Simulation summary

[r²SCAN with HSE06 band edges] monoclinic YWN3 in C2/c, #15, C_N, 8f (0.14, 0.5, 0.44), growth conditions giving the lowest defect formation energy (remark: further charges may be stable): formation energy with Fermi level at valence band top (charge +2) = 0.28 eV
[r²SCAN+SOC] hexagonal LaMn2Al9 in P6/mmm, #191: magnetic anisotropy constant = -0.015 MJ/m³, magnetic anisotropy energy = -0.010 meV per magnetic atom
[r²SCAN+rVV10 with HSE06 band edges] LaSeF(10-10) on ZnGa2O4(100) (remark: this method missed its lab check): valence offset (film less substrate) = 2.92 eV, conduction offset (film less substrate) = 0.95 eV
[r²SCAN with HSE06 band edges] monoclinic TiSi2O6 in C2/c, #15, Mn_Ti (remark: further charges may be stable): transition level above valence band (0/-1) = 3.29 eV, transition level below conduction band (0/-1) = 1.92 eV
[r²SCAN+U] (Fe0.25Cr0.75)2O3 in R-3c, #167, random solid solution: mean sizes of spin moments in atomic spheres (Cr) = 2.40 μB, mean sizes of spin moments in atomic spheres (Fe) = 3.92 μB, mean sizes of spin moments in atomic spheres (O) = 0.05 μB
[r²SCAN+SOC] orthorhombic Ni2RuPt3 in Cmmm, #65: magnetic anisotropy constant = 7.48 MJ/m³, magnetic anisotropy energy = 1.3 meV per magnetic atom, magnetic anisotropy field = 40 T, magnetic hardness parameter = 6.56, bound on the energy product = 43 kJ/m³
[HSE06+SOC] rhombohedral K3Cu3P2 in R-3m, #166, p-type transport: Seebeck coefficient at 600 K (doping 1e+18 per cm³) = 752 μV/K, Seebeck coefficient at 600 K (doping 1e+19 per cm³) = 554 μV/K, Seebeck coefficient at 600 K (doping 1e+20 per cm³) = 357 μV/K, Seebeck coefficient at 600 K (doping 1e+21 per cm³) = 169 μV/K
[DFT-r2SCAN] orthorhombic Sr2IrPtAl4 in Amm2, #38, 193Ir Mössbauer effect: quadrupole splitting (Ir) = 3.60 mm/s, field gradient Vzz (Ir) = 23.3 ×10²¹ V/m², field gradient's asymmetry (Ir) = 0.10
[r²SCAN+U] tetragonal EuCuTeF in P4/nmm, #129: Curie Weiss temperature = -3.7 K
[DFT-r2SCAN] CsBa2Cr2H11 in I4/mmm: Neel temperature = 13 K, mean field temperature = 156 K, Curie Weiss temperature = -160 K, magnon bandwidth = 13 meV, fastest magnon speed = 7.2 km/s, slowest magnon speed = 2.7 km/s
[r²SCAN+rVV10] Ba2RhZn in P63/mmc: plasma frequency = 1.70 eV, rms Fermi velocity = 2.68 ×10⁵ m/s, resistivity times mean free path = 49.8 ×10⁻¹⁶ Ω m², lowest plasma frequency = 0.77 eV, highest plasma frequency = 2.01 eV, resistivity times mean free path along best axis = 36.3 ×10⁻¹⁶ Ω m²
[r²SCAN with HSE06 band edges] cubic Hf3GeO8 in P-43m, #215, Ge_Hf, defect formation energy minimized over growth conditions: formation energy with Fermi level in mid gap = 1.48 eV
[r²SCAN shifted to the HSE06 gap] monoclinic Li4InTcO6 in C2, #5: direct absorption at 589 nm = 37 per μm
[DFT-r2SCAN] Sc2Mg2PtAuZn2 in P-4m2: field gradient Vzz (Au) = -1.50 ×10²¹ V/m², field gradient's asymmetry (Au) = 0.00, quadrupole coupling size (Au) = 19.9 MHz, highest NQR line (Au) = 9.95 MHz
[DFT-HSE06] triclinic ordered Hf0.875Ti0.125O2 in P1, #1, Ti_i: transition level above valence band (+3/+2) = 3.11 eV, transition level below conduction band (+3/+2) = 1.63 eV
[r²SCAN with HSE06 band edges] Pb4Zr3TiO12 in P1, Pb on Zr's site, site 1a at 0.64 0.69 0.88, in the growth that favours it most: formation energy with Fermi level at valence band top (charge 0) = 0.77 eV
[DFT-r2SCAN] monoclinic RbAgIrF6 in C2, #5: sizes of spin moments (with spin-orbit coupling, Ir) = 0.03 μB, net spin moment (with spin-orbit coupling) = 0.05 μB per formula unit
[DFT-r2SCAN] AmAu4 in I4/mmm, 197Au Mössbauer spectrum: quadrupole splitting (Au) = -1.76 mm/s
[r²SCAN+SOC] tetragonal Zr3FeZn2 in P4/mmm, #123: magnetic anisotropy constant = 0.12 MJ/m³, magnetic anisotropy energy = 0.081 meV per magnetic atom
[DFT-r2SCAN] hexagonal Zr3Ir2Au3 in P-62m, #189, 197Au Mössbauer effect: quadrupole splitting (Au) = 2.88 mm/s, field gradient Vzz (Au) = 27.1 ×10²¹ V/m², field gradient's asymmetry (Au) = 0.12
[r²SCAN+rVV10] Ba2Pd2SbAs in P-6m2: daylight through a 10 nm film = 45 %
[r²SCAN+SOC] orthorhombic VNiRhIr in Pmmm, #47: orbital moments (spins along a, Rh) = 0.030 μB, orbital moments (spins along a, Ir) = 0.035 μB
[r²SCAN+rVV10 shifted to the HSE06 gap] orthorhombic Rb3TlTe4 in Immm, #71: refractive index at 589 nm = 3.31
[r²SCAN+SOC] szmikite (MnSO4·H2O): magnetic anisotropy constant = 0.020 MJ/m³